Calculated properties

amorphous In-Zn oxide (In:Zn = 2:1), O atom (bonded to 3 In and 1 Zn; 3.36 Å from the defect) at an O vacancy with one H 3.8 Å away (charge -1; as H on metal; the missing O was bonded to 3 In and 1 Zn; the metals nearest to the vacant site are Zn at 1.8 Å, In at 1.8 Å, In at 2.2 Å, Zn at 2.9 Å and In at 3.2 Å); LAK on r2SCAN geometries (remark: such values missed their lab check; a learned potential made the glass; it may ionize in a larger cell; metals trap two of the electrons, and in HSE06 such forms are almost never as stable as charge +1); quadrupole coupling C_Q of ¹⁷O: 3.47 MHz
vacant O site at the 180° domain wall lying in the (100) plane of the polar o-phase (Pca2₁) of HfO₂, with the tetragonal pattern kept and the polar layers in register, charge +1, defect at (0.25, 0.75, 0.25) of the non-polar parent's cell, 3-fold O site, one defect per 51 Å² of wall, wall moving with oxygen staying in its cation tetrahedron; LDA on r2SCAN+rVV10 geometries (remark: not checked against measurements; the wall slides freely from some places; the fixed cell favours places midway through a step; depends on the cell's width; uncorrected for its images' field, which can attract the wall); barrier for the wall to step through the defect (easier direction): 0.057 eV; barrier for the wall to step through the defect (harder direction): 0.071 eV; highest overall climb for the wall to pass the defect (easier direction): 0.543 eV; highest overall climb for the wall to pass the defect (harder direction): 0.546 eV
monoclinic zirconium dioxide (space group P2₁/c, no. 14), defect pair of an interstitial H atom and a Cl atom occupying an O lattice site (Hᵢ–Cl_O), charge -1, at a 3-fold site of O, C1 symmetry, local vibrational mode: the 3rd highest of 3; HSE06 at r2SCAN's lattice; harmonic wavenumber (72-site cell, one k-point): 907 cm-1
iridium (space group Fm3̄m, no. 225), cleavage along a (111) plane doped with Y at Ir sites, 3.91 Y per nm² or 1 per 4 primitive cells of the plane, neutral cell, cut between atomic planes 2.22 Å apart; RPBE on rescaled r2SCAN geometries (remark: not checked against measurements); change in the rigid work of separation per Y atom (from the pure crystal's): -0.55 eV; peak traction (in rigid separation, estimated at r2SCAN's peak opening): 31.9 GPa; relative change in the peak traction (from the pure crystal's, estimated at r2SCAN's peak opening): -14.6 %
undercoordinated Si atom with three O neighbours near the interface in model 2 of SiO₂ on Si(001), 2.6 Å into the amorphous SiO2 from interface 1, total charge 0, reaction: Si• + H2S → Si-SH + H; DFT (r2SCAN) (remark: one path at one site in one model; the bonds that change differ from those named; the released atom ends up bonded, not free; not checked against measurements); energy of the transition state relative to the neutral dangling bond alone and H2S in the gas: 0.89 eV; energy of the final state relative to the neutral dangling bond alone and H2S in the gas: -0.29 eV
oxidative addition reaction IrCl(CO)₂ + HI → IrHClI(CO)₂ in the gas phase; ωB97M-V//ωB97X-D3(BJ) (remark: this method missed its lab check on transition metals' reaction enthalpies); reaction enthalpy at 298 K: -128.0 kJ/mol; Gibbs energy of reaction at 100 °C and 1 bar: -74.0 kJ/mol; Gibbs energy of reaction at 200 °C and 1 bar: -59.3 kJ/mol; Gibbs energy of reaction at 300 °C and 1 bar: -44.7 kJ/mol; Gibbs energy of reaction at 400 °C and 1 bar: -30.1 kJ/mol
layered hexagonal (held flat) AlN with Sr on 12.5% of the cation sites and Zr on 12.5% of the cation sites, stress-free, one quasi-random Al36Sr6Zr6N48 cell; r2SCAN+rVV10; effective coordination number of N: 4.0; mean bond length of N: 1.993 Å
HCOOH* → HCOO* + H* on Mo(110) precovered with 3.6 PF₃/nm², 1.12 nm² cell; rev-vdW-DF2 (remark: this method missed its lab check on clean surfaces' barriers); activation barrier from the adsorbed reactant: 0.70 eV; reverse activation barrier from the separately adsorbed products: 1.81 eV; energy of the transition state less that on the clean surface, both relative to the gas: -0.05 eV